formula	space group	functional	result
C7H5CuN6S	P21/c, #14	r2SCAN+rVV10 shifted to the HSE06 gap	computed offset of the absorption onset above the band gap 0.06 eV; direct absorption edge (α = 10 μm⁻¹) 2.68 eV; α at 589 nm (direct transitions only) 5.9 per μm; theoretical maximum power conversion efficiency of a 0.5 μm thick solar cell from direct absorption 26.0 %
NiPdTe	Pnma	r2SCAN	shear modulus G 40.8 GPa; elastic modulus (E) 111 GPa; Poisson's ratio (μ) 0.36; ρ_calc 9.75 g/cm3; hydrostatic bulk modulus 129 GPa; elastic anisotropy index Aᵁ 0.29